formula  space group  theory  remark  formation energy from the elements [eV per atom]  experimental value
cubic Ge4 Si1 Sn3  P-43m  rev-vdW-DF2  -  0.07  -
orthorhombic Bi1 O2 Sb1 Te2  Cmmm  DFT-r2SCAN  doubtful: it includes the strain energy of another functional's geometry  -0.49  -
β-Ge3N4  P63/m  DFT-PBE  doubtful  0.01  Ge3N4 (phase not stated): formation enthalpy = -61.9 kJ/mol (298 K)
Nb2TeC  Imm2  DFT-PBEsol  -  -0.06  -
cubic perovskite CsCaF3  Pm-3m  DFT-PBEsol  -  -3.49  -
tetragonal Hf1 O6 Pb2 Zr1  P4mm  DFT-PBEsol  -  -2.61  -
HfSn3S8  P-4m2  r2SCAN+SOC  doubtful: it includes the strain energy of another functional's geometry  -0.59  -
Pb2CuO3  Immm  WC  doubtful: it includes the strain energy of another functional's geometry  -0.81  -
rhombohedral O1 Sc2 Se1 Te1  R3m  DFT-PBE  doubtful: it includes the strain energy of another functional's geometry  -1.92  -
rhombohedral Al2 In1 N5 Sc2  R-3m  DFT-PBE  -  -1.10  -
orthorhombic Co1 Mn1 Ni1 Pd1  Pmmm  PET-OMat-S (machine-learned potential)  -  -0.04  -
tetragonal Fe2 Pd1 Ru1  P4/mmm  DFT-PBEsol  doubtful  0.16  -